Simulation summary

formula & symmetry & functional & remark & total magnetic moment per atom [μB per atom] \\
\hline
KBa$_{5}$Ni$_{6}$O$_{18}$ & P-62m & r2SCAN & the magnetic order is undecided & 0.03 \\
GaSi$_{5}$ & Imm2 & r2SCAN & - & 0.00 \\
Li$_{2}$SrCr$_{2}$Se$_{5}$ & P3 & r2SCAN & the magnetic order is undecided & 0.60 \\
AgFe2SnC2O4F12 & C2/m & r2SCAN+rVV10 & the magnetic order is undecided & 0.41 \\
Ni$_{2}$In$_{2}$O$_{5}$ & P1 & r2SCAN+U & - & 0.00 \\
Ti$_{2}$Co$_{2}$NiCuIn$_{2}$ & P-4m2 & PBEsol & the magnetic order is undecided & 0.00 \\
In$_{2}$B$_{3}$ & P2$_{1}$/m & r2SCAN & - & 0.00 \\
dimagnesium titanate (Mg$_{2}$TiO$_{4}$) & P-3 & r2SCAN & - & 0.00 \\